DFT results

[r2SCAN+rVV10] NiCo7Fe8 in #139, neutral Co vacancy (VCo) (site 4 of 4), relative to the pure elements, supercell of 32 atoms (remark: doubtful: it includes the strain energy of another functional's geometry): defect formation enthalpy ΔHf = 2.0 eV